First-principles data

compound, space group, case, theory, cell volume per atom [Å3/atom]
Y2LuGaO, P4/mmm, at 15 GPa, DFT-HSE06, 17.8